DFT results

Crystal & Symmetry & Case & Method & Remark & Result \\
\hline
LiSrP & P$\bar{6}$m2 & (11$\bar{2}$0)-oriented surface, t$_{film}$ = 10.6 Å & r2SCAN+D4+SOC & - & calculated energy band gap 0.73 eV \\
Zr$_{4}$TiPt & Amm2 & - & PET-OMat-S (machine-learned potential) & - & Voigt–Reuss–Hill shear modulus 22.22 GPa; Young's modulus (Voigt–Reuss–Hill average) 62.25 GPa; maximum phonon frequency at Γ (simulation cell) 215.8 cm-1; mixing energy relative to Ti$_{5}$Pt and Zr$_{5}$Pt in the Cmmm structure 15.38 meV per atom; ν$_{VRH}$ 0.401; isotropic aggregate V$_{P}$ 4.043 km s⁻¹ \\
ZrRuIrAl & F-43m & (110) surface, 6.6 Å film & HSEsol & doubtful: it includes the strain energy of another functional's geometry & specific surface energy 2.82 J/m^2 \\
ordered Ta$_{0.8}$Nb$_{0.2}$C & I4/m & - & HSE12s & - & calculated energy band gap 0.00 eV \\
Ti$_{3}$AlC$_{2}$ & P6$_{3}$/mmc & phosphorus-for-carbon substitution (P$_{C}$), 1 of 16 replaced & mBEEF & doubtful: it includes the strain energy of another functional's geometry & substitution energy 1.28 eV \\
Ti6GaC & R-3 & (11-20) surface, 7.7 Å film & DFT (r2SCAN) & - & ⟨d$_{NN}$⟩ 2.140 Å; film thickness measured between the outermost atomic centers 6.761 Å; shortest interatomic distance 1.990 Å \\
NaLiCa$_{2}$In$_{2}$F$_{12}$ & P3 & - & SCAN0 & doubtful: it includes the strain energy of another functional's geometry & mixing energy relative to NaCaInF$_{6}$ and LiCaInF$_{6}$ in the P3 structure 2.515 meV per atom \\
Zn$_{2}$C$_{2}$P$_{3}$N & Cc & - & hybrid DFT (HSE06) & - & volume per atom 21.1 Å³ per atom \\
BaMg$_{2}$S$_{3}$ & Immm & tellurium-for-sulfur substitution (Te$_{S}$) (6-fold site), 1 of 27 replaced & hybrid DFT (HSE06) & - & substitution energy 1.29 eV \\
Li$_{2}$LaSbO$_{4}$ & Imma & - & mBJ & - & electron effective mass m* 0.34 m_0 \\
CePdAl$_{3}$ & I4mm & - & hybrid DFT (HSE06) & doubtful: it includes the strain energy of another functional's geometry & enthalpy of formation -0.77 eV atom⁻¹ \\
Au$_{2}$Cu & I4/mmm & (001)-oriented surface, t$_{film}$ = 11.4 Å & DFT (r2SCAN) & - & specific surface energy 0.83 J/m^2 \\
CuInHfSe$_{4}$ & Imma & neutral indium vacancy defect (Vac$_{In}$), simulation box of 28 atoms & hybrid DFT (HSE06) & - & calculated largest gap near E$_{F}$ 0.860 eV; calculated gap between the highest occupied and lowest unoccupied levels 0.000 eV \\
La$_{2}$CrGa$_{6}$ & Fm$\bar{3}$m & neutral gallium-on-chromium antisite (Ga$_{Cr}$), simulation box of 36 atoms & N12 & not the ground state; doubtful & total spin magnetic moment of the cell 3.359 μB \\
InGa$_{5}$Te$_{3}$Se$_{3}$ & Cm & 2D form, N = 2 layers & MS-PBEl & doubtful & E$_{vac}$ − E$_{VBM}$ 5.13 eV \\
CrCo$_{4}$ & I4/m & - & DFT (PBEsol) & doubtful & total magnetic moment per atom 0.69 μB per atom \\
Y4ZrSi3 & P-31m & V substituting for Zr, 1 in 4 & DFT (PBEsol) & - & substitution energy 0.96 eV \\
Ni$_{5}$Ge & C2/m & (100)-oriented surface, t$_{film}$ = 14.7 Å & DFT (r2SCAN) & - & total magnetic moment per atom 0.37 μB per atom \\
Rh$_{4}$CuAl$_{3}$ & Pmmm & - & MGGAC & - & DOS within ~0.4 eV of E$_{F}$ 0.378 states/eV per atom \\
Cu$_{2}$CdGeSeTe$_{3}$ & Cm & (010)-oriented surface, t$_{film}$ = 4.3 Å & hybrid DFT (HSE06) & - & calculated E$_{g}$^dir 1.995 eV \\
MgZr$_{12}$Al$_{3}$ & P4/mmm & nickel-for-aluminum substitution (Ni$_{Al}$) (site 2 of 2), 1 of 6 replaced & DFT (r2SCAN) & - & substitution energy 1.63 eV \\
La6Ir2CoAu & R3 & Ag substituting for Ir (next to 1 Au and 6 La), 1 in 6 & DFT (PBEsol) & - & substitution energy 1.26 eV \\
YZrP$_{2}$ & R$\bar{3}$m & (10$\bar{1}$0)-oriented surface, t$_{film}$ = 8.8 Å & DFT (PBEsol) & - & DOS within ~0.2 eV of E$_{F}$ 0.475 states/eV per atom \\
π-phase Mg$_{3}$FeAl$_{9}$Si$_{5}$ & - & cadmium-for-aluminum substitution (Cd$_{Al}$) (3-fold site), 1 of 18 replaced & DFT (PBEsol) & doubtful & substitution energy 0.86 eV \\